With DLPNO-CCSD(T)/CBS//B3LYP-D4 plus ωB97M-V/SMD solvation, we obtain for the solution-phase reaction H₃PO₄ + GeF₂(OH)(OSiH₃) → P(O)(OH)₂(OGeF₂(OH)) + SiH₃(OH) (solvent: water) (un-ionized molecules at 1 M in pure water, without explicit solvation) (remark: checked against only a few measurements) a reaction free energy at 25 °C of 16.9 kJ/mol.
Calculations on the aqueous equilibrium [Hf(OH)2(H2O)6]²⁺ + C2H4O3 ⇌ [Hf(C2H2O3)(H2O)6]²⁺ + 2 H2O (ligand, in any protonation state: glycolate) with DLPNO-CCSD(T)/CBS//B3LYP-D4 plus ωB97M-V/SMD solvation with no outer waters (remark: not checked against measurements, and ωB97M-V/SMD's mean absolute error on binding constants is 9.3 log units) yield a log10 equilibrium constant (25 °C) of 7.7.
With PW6B95-D3(BJ)//ωB97X-D3(BJ), we obtain for the gas-phase protolysis NiClI + HI → NiI2 + HCl (remark: the same calculation in ωB97M-V missed its lab check on transition metals' reaction enthalpies) an enthalpy of reaction at 298 K of -22.3 kJ/mol.
With optB88-vdW//rev-vdW-DF2, we obtain for the surface reaction Al(CH₃)₂Cl* + CuCl* → Al(CH₃)₂Cl₂* + Cu* on an Al/Cu-terminated θ-CuAl₂(101) slab (remark: this method puts whole depositions too far uphill) a reaction energy at infinite separation of the adsorbed species of 0.15 eV.
Calculations on interstitial O near the interface of SiO2 on Si0.75Ge0.25(001) strained to Si (8.5 Å into the Si0.75Ge0.25 from interface 1, bonded to 2 Si at charge 0) with HISS (remark: one site in one model; shallow levels aren't counted) yield a thermodynamically stable charge state for all Fermi levels in the Si₀.₇₅Ge₀.₂₅ gap of 0.00 e.
Calculations on a two-layer PtSSe on PtSe₂ heterostructure in the AbC BaC stacking, with Se-Pt-S sequence from the bottom in the top layer (stacking sequence read from the bottom up, capital letters denote anions, lattice-matched by strain) with r2SCAN+rVV10 (remark: not checked against measurements) yield a stacking energy ΔE_stack relative to the AbC AcB registry of -1.36 meV per unit cell, an interlayer distance between facing atomic planes of 3.032 Å, a potential step (top vacuum minus bottom vacuum) of -787.4 mV, an interlayer shear frequency ω_S in the rigid-layer model of 16.7 cm^-1, a layer-breathing mode (LBM) frequency for rigid layers of 25.2 cm^-1 and a transferred electron density Δn (bottom layer → top layer) of 2.00 ×10¹² cm⁻².
Calculations on a Zn atom (bonded to 4 O; 3.78 Å from the defect) at interstitial H (charge +1; as a hydroxyl; nearest metals Zn at 2.6 Å, In at 2.6 Å, Ga at 2.6 Å, In at 2.7 Å and Zn at 2.8 Å) in InGaZnO₄ in the amorphous state with DFT-r2SCAN (remark: not checked against measurements; a learned potential made the glass; includes a lasting rearrangement of the glass; without the cell's charged background, about 0.2 eV higher per unit of positive charge; with the core hole its sign may differ) yield an initial-state Zn 1s core-level binding energy shift relative to the Zn average in the defect-free film of -0.41 eV and an initial-state Zn 1s core-level binding energy shift relative to the same atom in the defect-free structure of -0.35 eV.
Calculations on the protonolysis reaction SiCl(CH₃)₃(g) + PH₃(g) → CH₃SiCl(CH₃)PH₂(g) + CH₄(g) with ωB97M-V//ωB97X-D3(BJ) yield an enthalpy of reaction at 298 K of -11.6 kJ/mol, a ΔG_r at 1 bar and 100 °C of -11.1 kJ/mol, a ΔG_r at 1 bar and 200 °C of -10.8 kJ/mol, a ΔG_r at 1 bar and 300 °C of -10.6 kJ/mol and a ΔG_r at 1 bar and 400 °C of -10.3 kJ/mol.
With DFT-HSE06, we obtain for interstitial Mn in zircon-type HfSiO₄ (remark: a lower state may be missing; this method missed its lab check) a most positive stable charge state of 4 e and a minimum stable charge q_min of -3 e.
Calculations on an N atom (bonded to 2 C and Zr; one of 3 alike) of intact adsorbed Zr(NMe2)4 on a-Al₂O₃ functionalized with OH at 7.2 groups/nm² (coverage = 0.45/nm2) with r2SCAN ΔSCF on r2SCAN+rVV10 geometries (remark: not checked against measurements; one small patch, and a learned potential made the glass; the surface is metastable, as it has a lower form; at best metastable, as a reacted form is lower) yield a N 1s CLS (reference: N coordinated to 2 C and 1 Zr in a free Zr(NMe2)4 molecule) of 0.06 eV, an initial-state contribution to the N 1s core-level shift relative to N bonded to 2 C and Zr in gas-phase Zr(NMe2)4 of 0.71 eV and a ΔBE_FS(N 1s) vs. N bonded to 2 C and Zr in gas-phase Zr(N(CH3)2)4 of -0.65 eV.
Calculations on SiBr₂I(ads) → SiBrI(ads) + Br(ads) on tetragonal MoSi₂(110) (Mo/Si termination) with optB88-vdW//rev-vdW-DF2 (remark: not checked against measurements) yield a reaction energy at infinite separation of the adsorbed species of -0.32 eV.
Calculations on the reaction O-H* + O-AlMeCl* → (O)2AlCl* + CH4 (later ligand exchange; following O-H* + AlMe2Cl → O-AlMeCl* + CH4; the grafted Al is bonded to one O and two OH of the surface) on amorphous Ta2O5 with 4.7 OH per nm² (1.27 nm² cell) with r2SCAN+rVV10 (remark: one patch of a glass that a learned potential made) yield a net Bader charge of the reacting Al atom at the saddle point of 2.55 e and a net Bader charge of the reacting C atom at the saddle point of -0.69 e.